{"formula": "Pd₃Se₂", "sg": "R32", "xc": "GGA-PBEsol", "remark": "without LO-TO splitting", "highest zone-center phonon [cm⁻¹]": 223}